1. AlGa₂O₇P (space group Cm): PBEsol theoretical bandgap 3.95 eV
2. NaLi2BiI6 (space group R3), +3% biaxial strain in the (0001) plane: LDA theoretical bandgap 2.42 eV